Compound  Symmetry  Case  Functional  mid-gap defect formation energy in the most favourable chemical-potential limit [eV]
Ca4CdO5  C2/m  Na on Ca's site  the study of a defect (r2SCAN, against HSE06's band edges, with one trapped carrier's self-interaction removed)  -0.55
tetragonal LiZn3InS5  #82  phosphorus on the sulfur site  the study of a defect (r2SCAN+rVV10, against HSE06's band edges, with one trapped carrier's self-interaction removed)  1.26